Simulation summary

At the rev-vdW-DF2//r2SCAN+rVV10 level, a full inhibitor layer of 1,3-diisopropylimidazol-2-ylidene (bound by IiPr → IiPr*) on clean (111) surface of copper (1.48 nm² surface unit cell, packing density 1.3 molecules/nm²) (remark: r2SCAN+rVV10 missed its lab check on layers' densities and losses) shows a reaction energy per molecule, averaged over the layer of -1.89 eV and a ΔE for re-adding the most weakly bound molecule to the layer of -1.83 eV.
According to rev-vdW-DF2//r2SCAN+rVV10, a full inhibitor layer of trichloro(propyl)silane (bound by Si(nPr)Cl3 + H* → SiC3H7Cl2* + HCl) on amorphous SiO2 with 4.1 OH/nm² (1.45 nm² surface unit cell, packing density 2.8 molecules/nm²) (remark: r2SCAN+rVV10 missed its lab check on layers' densities and losses; one patch of a glass that a learned potential made; the slab has a lower form; this layer may not form) has a reaction energy per molecule, averaged over the layer of -0.41 eV and a ΔE for re-adding the most weakly bound molecule to the layer of -0.34 eV.
At the rev-vdW-DF2//r2SCAN+rVV10 level, a full inhibitor layer of pyrrole (bound by pyrrole → C4H4N* + ½ H2) on bare W(110) (1.48 nm² cell, 4.7 molecules per nm²) (remark: r2SCAN+rVV10 missed its lab check on layers' densities and losses; the full layer is unfavourable at 200 °C and 100 Pa) shows a reaction energy per molecule, averaged over the layer of -1.17 eV and a ΔE for re-adding the most weakly bound molecule to the layer of -0.31 eV.
At the optB88-vdW//r2SCAN+rVV10 level, a full inhibitor layer of ethanethiol (bound by EtSH + OH* → C2H5S* + H2O) on amorphous HfO2 with 6.7 OH/nm² (1.19 nm² surface unit cell, packing density 3.3 molecules/nm²) (remark: r2SCAN+rVV10 missed its lab check on layers' densities and losses; one patch of a glass that a learned potential made) shows a reaction energy per molecule, averaged over the layer of -0.02 eV and a ΔE for re-adding the most weakly bound molecule to the layer of 0.13 eV.